Simulation summary

Compound, System, Method, Remark, Result
Ge–O bond cleavage in Ge(OH)3-OGeH3 (a cluster model of GeO2) by HF in aqueous solution, "microsolvated by 3 extra waters, 1 mol/L etchant, associative route", ωB97M-V/SMD//B3LYP-D4, this method missed its lab check, "Eel(reactant complex) − Eel(separated reactants) -38.9 kJ mol⁻¹; TS1 electronic energy relative to infinitely separated reactants (Ge-F bond forming, 2 H transfers) -25.6 kJ mol⁻¹; electronic energy of the first intermediate (adduct) relative to the separated reactants -49.3 kJ mol⁻¹; relative electronic energy of TS2 (H transfer, separated reactants as zero) -50.5 kJ mol⁻¹; electronic energy change on forming the second intermediate (an adduct) from the isolated reactants -62.5 kJ mol⁻¹; TS3 electronic energy (Ge-O bond breaks, vs. free reactants) -43.3 kJ mol⁻¹"
a-SiO2 (4.1 OH/nm²), "reaction O-H* + Si3H8 → O-SiH2(SiH3)* + SiH4, supercell area of 1.45 nm²", r²SCAN+rVV10, one patch of a glass that a learned potential made; the slab has a lower form, "dTS(H–Si) of the bond formed in the reaction 2.13 angstrom; dTS(Si–O) of the bond formed in the reaction 1.84 angstrom; dTS(O–H) of the bond cleaved in the reaction 1.04 angstrom; Si-Si separation in the transition state, bond broken in the reaction 2.78 angstrom; lower bound on ν_imag of the transition state 374 cm⁻¹"
O vacancy in amorphous In–Ga–O with a cation ratio In:Ga of 2:1, "EF − E_CBM = 0, Δμ = 0 with respect to ½O2", DD-PBE0, a learned potential made the glass; not checked against measurements, "standard deviation across samples of the minimum formation energy over all sites, charge +2 0.23 eV; standard deviation across samples of the minimum formation energy over all sites, charge 0 0.28 eV"
InGaZnO4 (amorphous), "Ga atom (bonded to 4 O; 3.44 Å from the defect) at an O vacancy (charge +2; the missing O was bonded to 1 In, 1 Ga and 2 Zn; nearest metals Zn at 1.9 Å, Ga at 2.4 Å, Zn at 2.5 Å, In at 2.6 Å and Ga at 3.4 Å)", LAK on r²SCAN geometries, such values missed their lab check; a learned potential made the glass; includes a lasting rearrangement of the glass, C_Q (e²qQ/h) of ⁷¹Ga 11.8 MHz